Computed values

According to r2SCAN, W_{Ta} (next to 6 Nb and 2 Ta) in ordered Ta0.1875Nb0.8125 [Amm2, #38] (1 out of 6) has a density of states within about 0.4 eV of the Fermi energy of 1.305 states/eV per atom.
At the WC level, C_{O} (3-fold site) in monoclinic barium bismuthate [C2/m, #12] (8.33% C substitution) shows a density of states within about 0.4 eV of the Fermi energy of 0.186 states/eV per atom.
At the r2SCAN level, Sr2PdGa10 [I4/mmm, #139] (remark: doubtful) shows a density of states within about 0.4 eV of the Fermi energy of 0.249 states/eV per atom.
At the HSE06 level, a neutral N interstitial in Ba8Sb5Te [I-4] (28-atom cell) shows a density of states within about 0.4 eV of the Fermi energy of 0.553 states/eV per atom.
At the HSE06 level, Sr2Ca3Pd2 [P-1, #2] shows a density of states within about 0.4 eV of the Fermi energy of 0.462 states/eV per atom.
At the LDA level, Si2CGe [Pmc21] shows a density of states within about 0.4 eV of the Fermi energy of 0.104 states/eV per atom.
At the PBEsol level, a neutral Ru vacancy in Nb7Ru [I4/mmm] (32-atom cell) shows a density of states within about 0.4 eV of the Fermi energy of 0.953 states/eV per atom.
At the r2SCAN+rVV10 level, neutral Mn_{Ir} in VMnIrNi [Pmmm, #47] (simulation box of 32 atoms) (remark: doubtful) shows a density of states within about 0.4 eV of the Fermi energy of 0.767 states/eV per atom, a spin polarization near EF of -37.01 %, a total magnetic moment per cell of 21.75 μ_B and a max. atomic spin moment ms of 3.447 μ_B.